[r2SCAN+rVV10] polar Pca2_1 Hf0.5Zr0.5O2(111) slab between the (0001) faces of two ruthenium electrodes shorted together, ordered alloy, 8 cation layers thick, Ru (hcp) strained to the film's in-plane lattice, single-domain state, abrupt interfaces, polarization zero at cubic fluorite (remark: not checked against measurements): normal component of the electric field within the film (negative if directed against the polarisation) = 1.1 MV/cm
[r2SCAN+rVV10] a shorted capacitor of polar (Pca21) Hf0.5Zr0.5O2 (001) between Mo(110) electrodes, 8 cation planes thick, ordered alloy, bcc Mo strained to fit the film, abrupt single-domain model, polarization counted from cubic fluorite, with 1 O removed for each outermost cation at its top interface, polarized away from the top interface (remark: not checked against measurements): normal component of the electric field within the film (negative if directed against the polarisation) = 0.9 MV/cm